Simulation summary

Q: What does r2SCAN+rVV10 give for the (101) facet of Ca2As (I4/mmm) (a half layer of Ca termination above Ca and As)?
A: The tensile surface stress averaged over directions is 0.8 N/m.

Q: What does r2SCAN with HSE06 band edges give for O vacancy in Sb2O3 (Pccn) (site 4c at 0.25 0.25 0.02, in the growth that favours it most) (remark: further charges may be stable)?
A: The formation energy with Fermi level in mid gap is 0.35 eV.

Task: estimate the r²SCAN result for diffusion of the F_O-V_O complex in zircon-type hafnium orthosilicate (charge state +3) (remark: The guest and the vacancy have formal charges of one sign, so they may repel, and be kept together only by the definition; The r2SCAN search in 324 sites also met a path whose top is at only about 1.7 eV; this method missed its lab check).
Answer: migration barrier (in all three dimensions) 2.44 eV

Q: What does r2SCAN with HSE06 band edges give for a H_i center in Ag2La2O2TeSe (P4mm) (growth conditions most conducive to defect formation) (remark: further charges may be stable)?
A: The formation energy with Fermi level in mid gap is 1.82 eV.

Q: What does r²SCAN give for the (103) facet of CoMnLaSi2 (I-4m2) (a half layer of Mn termination above Si and, on the other side, a half layer of Mn termination above Co)?
A: The mean surface energy is 1.44 J/m² and the mean tensile surface stress averaged over directions is 1.2 N/m.

Task: estimate the r2SCAN with HSE06 band edges result for a Co_Zn center in VZnAgO4 (I-4) (in equilibrium with the competing phases the host would decompose into) (remark: further charges may be stable).
Answer: formation energy with Fermi level in mid gap 0.92 eV

Task: estimate the HSE result for the (110) facet of pyrochlore dysprosium stannate (a half layer of O termination above a half layer of DySn, a half layer of O and DySnO3, from the bulk band edges) (remark: 4f levels left out).
Answer: electron affinity 2.58 eV

Task: estimate the r2SCAN+rVV10 with HSE06 band edges result for Ag on Zn's site in AgZn2InTe4 (I-42m).
Answer: transition level above valence band (0/-1) 0.05 eV and transition level below conduction band (0/-1) 1.48 eV